Nb3SeIBr3Cl3 (space group P3m1); r2SCAN+rVV10 shifted to the HSE06 gap; static refractive index n(0): 2.60; ε_∞: 6.78; refractive index at a wavelength of 589 nm: 2.45; zero-frequency electronic birefringence Δn(0): 0.370; birefringence at 589 nm: 0.270; photon energy at which the direct absorption coefficient reaches 1 μm⁻¹: 1.63 eV
Ba₂Ge₂Ni₃ (space group #51); DFT-r2SCAN; average Bader volume of Ba: 28.3 Å^3; average Bader volume of Ni: 15.3 Å^3; average Bader volume of Ge: 23.4 Å^3
CdO₆Sr₂U (space group #14); DFT-HSE06; computed bandgap energy: 3.77 eV
CuO₅OsPb (space group #15); r2SCAN+U; N(E_F): 0.060 per eV per atom